First-principles data

According to RPA@r²SCAN, Co4HfNbSi4 in Cmmm, No. 65 has an energy of mixing from Co2HfSi2 and Co2NbSi2 in the I4/mmm structure of -0.935 meV/atom.